DFT results

Q: What does r2SCAN give for AgO$_4$PdRh (space group Imma)?
A: The ratio of bulk to shear moduli (K/G) is 4.88, the longitudinal sound velocity v$_L$ is 5.34 km s⁻¹, the transverse acoustic velocity is 2.14 km s⁻¹, the average sound speed v$_{avg}$ is 2.43 km s⁻¹, the Debye temperature θ$_D$ is 313 K and the minimum lattice thermal conductivity κ$_{min}$ is 1.0 W/m·K.